Simulation summary

zinc-blende InAs, interstitial gold (Auᵢ) / DD-RSH-CAM / d_min(Au–As), q = +1 2.61 Å